Ga7AlAs8 [F-43m, No. 216], Ti_i, atomically ordered alloy
functional: r²SCAN
remark: the spin is unsure; a lower state may be missing
unpaired electron number in the q = +2 state: 2
unpaired electron number in the q = +1 state: 3
μ_Ti in the PAW sphere at defect charge state q = +2: 1.41 μB
μ_Ti in the PAW sphere at defect charge state q = +1: 1.77 μB

In-Ga-Zn oxide (amorphous, 1:4:1 metal atomic ratio), Ga atom (bonded to 5 O; 2.45 Å from the defect) at interstitial H (charge -1; as a hydroxyl; nearest metals Ga at 2.3 Å, Ga at 2.5 Å, Ga at 2.5 Å, Ga at 2.9 Å and In at 3.3 Å)
functional: HSE06 on r²SCAN geometries
remark: such values missed their lab check; a learned potential made the glass; metals trap two of the electrons, and in HSE06 such forms are almost never as stable as charge +1; includes a lasting rearrangement of the glass; the sign means little, as η is near 1
⁷¹Ga NMR quadrupolar coupling parameter C_Q: -24.1 MHz

(2×2)-O/Ru(0001) (0.25 ML, hcp hollow), In atom (in C2H6In; bonded to 2 C, and to O of the surface) of the adsorbed product of the step InMe3 → InMe2* + Me*, adsorbed at a surface density of 0.99 × 10¹⁴ per cm²
functional: RPBE ΔSCF on r²SCAN+rVV10 geometries
remark: its lab check passed, but had no case like this; its calibration, in a metal, may not carry over; the product may have lower forms
binding energy of the In 3d5/2 photoemission line (zero at the Fermi level, calibrated using one measured line): 445.38 eV

first intermediate of hydrolysis of the Si-O bond of the SiO2 cluster model Si(OH)2F-OSi(OH)3 in water, 4 further explicit waters, in pure water, associative path; at this point: adduct
functional: B3LYP-D4/C-PCM
d(Si–O) for the bond to the leaving group: 1.649 Å